Computed values

compound; system; theory; remark; average ionization potential of the two surfaces [eV]; mean of the top- and bottom-surface EAs [eV]; calculated energy gap (counting any surface states) [eV]
a free-standing (010) film of 2 cation layers cut from polar orthorhombic (Pca21) Hf0.5Zr0.5O2; polar axis c, Hf and Zr in alternate planes, in-plane lattice relaxed, with areas as cut, bare; r2SCAN+rVV10; "not checked against measurements; the film left that phase as it relaxed, and what it became depends on the search; the k-mesh can miss a band edge"; 8.65; 3.34; 5.30